Calculated properties

Formula	Space group	System	Method	Volume [Å³ per atom]
monoclinic ordered AuAlS0.5Se1.5	No. 5	-	DFT-PBEsol	22.4
PbCd2ZnSe4	Pm	-2.4% biaxial strain in the (001) plane	DFT-PBEsol	26.8